Calculated properties

CuMgAs in P3m1 by DFT (LDA) → electronic density of states near the Fermi level (within about 0.2 eV) 0.115 states/eV per atom